DFT results

With HSE12s, we obtain for hafnium replacing calcium in Ca₂YCu₄Ge₄ (#12) (1-in-6 replacement) a N(E) within ~0.4 eV of E_F of 0.287 states/eV per atom. Calculations on gold replacing rhodium in Zr₆RhSn (#200) (1-in-4 replacement) with r²SCAN yield a substitution energy of -0.44 eV. With rVV10, we obtain for a neutral tellurium monovacancy (site 2 of 4) in Mo₂VReTe₈ (#44) (simulation box of 24 atoms) (remark: doubtful: the moment doesn't fit the electron count, so bands are partly filled on this k-mesh) a computed HOMO-LUMO energy gap ΔE_HL of 0.000 eV. With PBEsol, we obtain for the (110) Pt₄NiAu surface (#123) (7.8 Å thick layer) a specific surface energy of 2.11 J/m2.